DFT results

Q: What does r2SCAN+rVV10 give for GaN (wurtzite), Li content 2.08% and Zr content 4.17% of cation sites (fully relaxed, single Ga45Zr2LiN48 SQS)?
A: The effective coordination number of Ga is 4.0, the average bond length lav of Ga is 1.946 Å, the effective coordination number of Zr is 4.0, the average bond length lav of Zr is 2.055 Å, the effective coordination number of Li is 4.0 and the average bond length lav of Li is 2.028 Å.

Task: estimate the r2SCAN+rVV10 result for Zn-Ti co-doped h-BN-like GaN (8.33% Zn, 8.33% Ti of cation sites), constrained to be planar (fully relaxed, single Ga40Zn4Ti4N48 SQS).
Answer: effective coordination number of Ga 3.6, average bond length lav of Ga 1.947 Å, effective coordination number of Zn 3.4, average bond length lav of Zn 1.993 Å, effective coordination number of Ti 4.1 and average bond length lav of Ti 1.963 Å

Q: What does r2SCAN+rVV10 give for Ga0.75Sc0.25N (wurtzite), B content 12.5% of cation sites (fully relaxed, single Ga30Sc12B6N48 SQS)?
A: The effective coordination number of Ga is 3.9, the average bond length lav of Ga is 1.949 Å, the effective coordination number of B is 3.2, the average bond length lav of B is 1.549 Å, the effective coordination number of Sc is 4.0 and the average bond length lav of Sc is 2.082 Å.

Q: What does r2SCAN+rVV10 give for sphalerite-type GaN with Sr and Ti occupying 8.33% and 8.33% of the cation sublattice, respectively (fully relaxed, single Ga40Sr4Ti4N48 SQS)?
A: The effective coordination number of Ga is 4.0, the average bond length lav of Ga is 1.955 Å, the effective coordination number of Ti is 3.9, the average bond length lav of Ti is 1.928 Å, the effective coordination number of Sr is 4.0 and the average bond length lav of Sr is 2.374 Å.

Q: What does r2SCAN+rVV10 give for GaN (wurtzite), B content 12.5% of cation sites (fully relaxed, single Ga42B6N48 SQS)?
A: The effective coordination number of Ga is 4.0, the average bond length lav of Ga is 1.935 Å, the effective coordination number of B is 3.8, the average bond length lav of B is 1.645 Å, the effective coordination number of N is 3.6 and the average bond length lav of N is 1.864 Å.

Task: estimate the r2SCAN+rVV10 result for wurtzite GaN with Mg on 8.33% of the cation sites and Ti on 8.33% of the cation sites ((0001) film at -2% biaxial strain, one quasi-random Ga40Mg4Ti4N48 cell).
Answer: effective coordination number of Ga 4.0, average bond length lav of Ga 1.927 Å, effective coordination number of Mg 4.0, average bond length lav of Mg 2.020 Å, effective coordination number of Ti 4.0 and average bond length lav of Ti 1.913 Å

Q: What does r2SCAN+rVV10 give for wurtzite GaN with Gd on 50% of the cation sites (stress-free, one quasi-random Ga24Gd24N48 cell)?
A: The effective coordination number of Ga is 3.8, the average bond length lav of Ga is 1.971 Å, the effective coordination number of Gd is 4.1, the average bond length lav of Gd is 2.296 Å, the effective coordination number of N is 3.4 and the average bond length lav of N is 2.073 Å.

Q: What does r2SCAN+rVV10 give for GaN (wurtzite), Ca content 16.7% and Ti content 16.7% of cation sites (fully relaxed, single Ga32Ca8Ti8N48 SQS)?
A: The effective coordination number of Ga is 3.9, the average bond length lav of Ga is 1.955 Å, the effective coordination number of Ca is 4.0, the average bond length lav of Ca is 2.279 Å, the effective coordination number of Ti is 3.9 and the average bond length lav of Ti is 1.926 Å.

Task: estimate the r2SCAN+rVV10 result for Ga-doped monoclinic Hf0.5Zr0.5O2 (P21/c) with Ga on 6.25% of cation sites and charge-compensating vacancies on 1.56% of O sites (epitaxial constraint: polar phase (111), biaxial strain -1%, orientation of lowest energy for this phase, 1 SQS, Hf15Zr15Ga2O63) (remark: the monoclinic phase is strongly distorted).
Answer: effective coordination number of Ga 4.4, average bond length lav of Ga 1.910 Å, effective coordination number of Hf 6.3, average bond length lav of Hf 2.112 Å, effective coordination number of Zr 6.2 and average bond length lav of Zr 2.123 Å

Task: estimate the r2SCAN+rVV10 result for wurtzite GaN with Mg on 18.8% of the cation sites and compensating vacancies on 6.25% of the N sites (stress-free, one quasi-random Ga39Mg9N45 cell).
Answer: effective coordination number of Ga 3.8, average bond length lav of Ga 1.937 Å, effective coordination number of Mg 3.5, average bond length lav of Mg 2.031 Å, effective coordination number of N 3.9 and average bond length lav of N 1.951 Å

Q: What does r2SCAN+rVV10 give for GaN in the NaCl (B1) structure with 6.25% hafnium on the metal sites and compensating metal vacancies on 2.08% of them (fully relaxed, single Ga44Hf3N48 SQS)?
A: The effective coordination number of Ga is 5.9, the average bond length lav of Ga is 2.108 Å, the effective coordination number of Hf is 5.9, the average bond length lav of Hf is 2.165 Å, the effective coordination number of N is 5.8 and the average bond length lav of N is 2.112 Å.

Task: estimate the r2SCAN+rVV10 result for planar-constrained hexagonal h-GaN with 50% of the cations replaced by Sc (in-plane lattice fixed to that of wurtzite (0001) at -3% biaxial strain, one Ga24Sc24N48 special quasirandom structure).
Answer: effective coordination number of Ga 3.1, average bond length lav of Ga 1.841 Å, effective coordination number of Sc 3.8, average bond length lav of Sc 2.021 Å, effective coordination number of N 3.2 and average bond length lav of N 1.912 Å